Q: What does r2SCAN give for HfTi<sub>2</sub>Pd<sub>4</sub>Sb<sub>4</sub>(110) surface (space group No. 121) (Pd-terminated, with Ti<sub>2</sub>Sb<sub>2</sub> beneath)?
A: The electron work function is 4.3 eV.